First-principles data

We ran r2SCAN+rVV10 on the NaI(100)/Te(10-10) interface and found that its work of separation is 0.218 J/m², its shortest distance across is 3.41 Å and its interface dipole is -0.0520 eV.
When Ir(001) on BeAl2O4(100) (olivine structure) is calculated with r2SCAN+rVV10 with HSE06 band edges, the electron barrier is 5.26 eV.
When the Nb(110)/ZrO2(110) (polar orthorhombic hafnia structure) interface is calculated with r2SCAN+rVV10, the spacing is 1.51 Å.
We ran r2SCAN+rVV10 with HSE06 band edges on C2/c LaNbO4(010) on C2/c YNbO4(010) and found that its valence offset (film less substrate) is 0.0814 eV and its conduction offset (film less substrate) is 0.159 eV.
We ran r2SCAN+rVV10 on Im-3m W(110) on P21/c LaTaO4(100) and found that its shortest distance across is 2.03 Å and its interface dipole is 2.33 eV.
We ran r2SCAN+rVV10 on the BaSe(100)/BaMg2Bi2(10-11) interface and found that its work of separation is 0.706 J/m², its shortest distance across is 2.67 Å and its interface dipole is -0.820 eV.
We ran r2SCAN+rVV10 with HSE06 band edges on P3221 SiO2(10-10) on I-42d CaGeN2(100) and found that its valence offset (film less substrate) is -2.47 eV and its conduction offset (film less substrate) is 1.38 eV.
When the Nb3Ge(100)/LiCl(100) interface is calculated with r2SCAN+rVV10 (remark: this method failed a lab check: work of separation), the work of separation is 0.629 J/m².
We ran DFT-r2SCAN on Ti5B6 (No. 65) and found that its net moment is 0.0 μB per atom.
When the trigonal Si3N4(10-10)/CdTe(110) heterojunction is calculated with r2SCAN+rVV10 with HSE06 band edges, the valence offset (film less substrate) is -1.50 eV and the conduction offset (film less substrate) is 3.35 eV.
When the BaF2(110)/AgAlSe2(103) interface, coincidence cell 3 is calculated with r2SCAN+rVV10, the work of separation is 0.414 J/m², the shortest distance across is 1.72 Å and the interface dipole is -1.35 eV.
When the MgO(100)/t-ZrO2(001) heterojunction is calculated with r2SCAN+rVV10 with HSE06 band edges, the valence offset (film less substrate) is 2.06 eV and the conduction offset (film less substrate) is 3.06 eV.